crystal & symmetry & method & result \\
\hline
hexagonal Mo$_3$S$_6$Te$_2$W & P-6m2, hexagonal & r²SCAN+rVV10 & electric field gradient (EFG) V$_{zz}$ at tungsten nuclei -19.3 ×10²¹ V/m²; asymmetry parameter of the electric field gradient at W 0.00; electric field gradient (EFG) V$_{zz}$ at tellurium nuclei -19.8 ×10²¹ V/m²; asymmetry parameter of the electric field gradient at Te 0.00 \\
monoclinic Ce$_2$PbRb$_2$S$_6$ & C2/m, monoclinic & r²SCAN+rVV10 & electric field gradient (EFG) V$_{zz}$ at rubidium nuclei -4.46 ×10²¹ V/m²; asymmetry parameter of the electric field gradient at Rb 0.47; Rb quadrupolar coupling magnitude 14.4 MHz; highest NQR transition frequency for Rb 7.46 MHz; electric field gradient (EFG) V$_{zz}$ at lead nuclei -5.12 ×10²¹ V/m²; asymmetry parameter of the electric field gradient at Pb 0.88 \\
ZrMn2BC & Cmcm & r2SCAN & electric field gradient (EFG) V$_{zz}$ at carbon nuclei -1.57 ×10²¹ V/m²; asymmetry parameter of the electric field gradient at C 0.49 \\
PbErInCl6 & P-31c & r²SCAN+rVV10 & electric field gradient (EFG) V$_{zz}$ at chlorine nuclei -4.98 ×10²¹ V/m²; asymmetry parameter of the electric field gradient at Cl 0.25; Cl quadrupolar coupling magnitude 9.83 MHz; highest NQR transition frequency for Cl 4.97 MHz \\
ErNiGe & Pnma & r2SCAN & electric field gradient (EFG) V$_{zz}$ at nickel nuclei 3.09 ×10²¹ V/m²; asymmetry parameter of the electric field gradient at Ni 0.76; Ni quadrupolar coupling magnitude 12.1 MHz; highest NQR transition frequency for Ni 6.61 MHz; electric field gradient (EFG) V$_{zz}$ at germanium nuclei 6.63 ×10²¹ V/m²; asymmetry parameter of the electric field gradient at Ge 0.27 \\
V6Mo5Fe & Immm & r2SCAN & electric field gradient (EFG) V$_{zz}$ at iron nuclei -0.32 ×10²¹ V/m²; asymmetry parameter of the electric field gradient at Fe 0.95 \\
monoclinic Mg$_2$N$_6$Nb$_3$Zr & C2/m, monoclinic & r2SCAN & electric field gradient (EFG) V$_{zz}$ at magnesium nuclei -0.24 ×10²¹ V/m²; asymmetry parameter of the electric field gradient at Mg 0.14; Mg quadrupolar coupling magnitude 1.18 MHz; highest NQR transition frequency for Mg 0.352 MHz; electric field gradient (EFG) V$_{zz}$ at zirconium nuclei 2.50 ×10²¹ V/m²; asymmetry parameter of the electric field gradient at Zr 0.56 \\
ScZrMn4 & F-43m & r2SCAN & electric field gradient (EFG) V$_{zz}$ at scandium nuclei -0.80 ×10²¹ V/m²; asymmetry parameter of the electric field gradient at Sc 0.00; Sc quadrupolar coupling magnitude 4.25 MHz; highest NQR transition frequency for Sc 0.910 MHz; electric field gradient (EFG) V$_{zz}$ at zirconium nuclei -2.69 ×10²¹ V/m²; asymmetry parameter of the electric field gradient at Zr 0.00 \\